MS-PBEl gives the Mg3HfAu4(110) surface (space group P4/mmm) (t_film = 11.4 Å) a density of states within about 0.2 eV of the Fermi level of 0.507 states/eV per atom.

MACE-MPA-0+D3(BJ) (machine-learned potential) predicts that Ca3Ag3As2P (space group P-62m) has an energy of formation of -0.81 eV/atom.